Simulation summary

* MnGaAl (Amm2): DFT (r2SCAN) density of states within about 0.4 eV of the Fermi level 0.436 states/eV per atom, spin polarisation near the Fermi level -18.15 %, largest spin moment on one atom 2.371 μB
* C15 YbAl₂: BEEF-vdW density of states within about 0.4 eV of the Fermi level 0.470 states/eV per atom
* UAsS (#129), neutral vacant S site, 24-atom cell: DFT-PBEsol density of states within about 0.4 eV of the Fermi level 1.765 states/eV per atom, spin polarisation near the Fermi level 66.75 %, net spin moment of the cell 18.71 μB, largest spin moment on one atom 1.981 μB
* TaMo₄Si₃ (#15): DFT-PBEsol density of states within about 0.4 eV of the Fermi level 0.631 states/eV per atom
* Zr₄NbGa₃ (#140), Ta on the Zr site, 12.5% Ta: hybrid DFT (HSE06) density of states within about 0.4 eV of the Fermi level 0.679 states/eV per atom
* PtNiCu₂ (#123): DFT-PBEsol density of states within about 0.4 eV of the Fermi level 1.347 states/eV per atom, largest spin moment on one atom 0.000 μB
* Rh3NiAl4 (P4/mmm), Cu substituting for Rh (14-fold site), 1 in 12: DFT-PBEsol density of states within about 0.4 eV of the Fermi level 0.357 states/eV per atom
* NiPdCu₄Zn₆ (#139): optB88-vdW density of states within about 0.4 eV of the Fermi level 0.329 states/eV per atom
* Sr2Mg5Si3 (P4mm): HSE12 density of states within about 0.4 eV of the Fermi level 0.185 states/eV per atom
* NiAgAl₂ (#123), Pt on the Ni site, 1 in 8: r2SCAN+rVV10 density of states within about 0.4 eV of the Fermi level 0.259 states/eV per atom
* Zr₃Ta₂AlC₂ (#156), Cd on the Al site, 1 in 4: DFT-PBEsol density of states within about 0.4 eV of the Fermi level 0.664 states/eV per atom
* K2NiF4-type Sr₂VO₄: r2SCAN-L density of states within about 0.4 eV of the Fermi level 0.284 states/eV per atom, spin polarisation near the Fermi level 86.67 %, largest spin moment on one atom 0.899 μB